We ran PBEsol on C diffusion along the coincidence interface of Rh(111) with TiN(001) (matched at 16:11 surface cells, rotated by 4.3°, TiN strained by 2.4% and -0.8%) (remark: the same calculation in r2SCAN missed its lab check; an idealized interface) and found that its migration barrier of the interstitial C (along [-101]) is 1.59 eV and its migration barrier of the interstitial C (along [1-21]) is 1.59 eV.
We ran r2SCAN on C diffusion along the coincidence interface of Cu(111) with O-terminated α-quartz SiO2(0001) (matched at 4:1 surface cells, rotated by 0°, SiO2 strained by 2.8% and 2.8%) (remark: this method missed its lab check; an idealized interface) and found that its migration barrier of the interstitial C (along [-101]) is 0.40 eV and its migration barrier of the interstitial C (along [1-21]) is 0.40 eV.
We ran r2SCAN on C diffusion along the coincidence interface of Ru(0001) with Si-terminated 3C-SiC(111) (4:3 lattice match, 30° rotation, strains of 1.4% and 1.4% in SiC) (remark: this method missed its lab check; an idealized interface) and found that its migration barrier of the interstitial C (along [2-1-10]) is 1.28 eV and its migration barrier of the interstitial C (along [01-10]) is 1.28 eV.